r2SCAN predicts that monoclinic MgNiY$_{4}$ [#15] has a NN Y–Ni separation of 2.68 Å and a NN Y–Mg separation of 3.23 Å.

r2SCAN gives Tl5GaF8 [F-43m] a NN Ga–F separation of 1.77 Å and a NN Tl–F separation of 2.55 Å.

r2SCAN predicts that tetragonal AlPd$_{5}$Sn [#123] has a NN Pd–Sn separation of 2.68 Å, a NN Pd–Al separation of 2.71 Å and a NN Pd–Pd separation of 2.71 Å.

r2SCAN predicts that K3NaPb2O6 [C2/m] has a NN Pb–O separation of 2.23 Å, a NN Na–O separation of 2.42 Å and a NN K–O separation of 2.61 Å.

r2SCAN+rVV10 gives trigonal BaI$_{6}$Yb$_{2}$ [#162] a NN Yb–I separation of 3.10 Å and a NN Ba–I separation of 3.43 Å.

r2SCAN gives SrLaAuZn [F-43m] a NN La–Au separation of 3.28 Å and a NN Sr–Zn separation of 3.28 Å.

r2SCAN+U gives monoclinic Li$_{3}$NiO$_{8}$P$_{2}$ [#12] a NN P–O separation of 1.51 Å, a NN Li–O separation of 1.90 Å and a NN Ni–O separation of 1.96 Å.

r2SCAN gives hexagonal ordered Hf$_{0.75}$Ti$_{0.25}$ [#194] a NN Hf–Ti separation of 3.04 Å.